DFT results

Compound & Symmetry & Method & Remark & Highest Γ-point phonon frequency [cm^-1] \\
\hline
Ga2TeS & R3m, rhombohedral & r2SCAN meta-GGA & without LO-TO splitting & 210 \\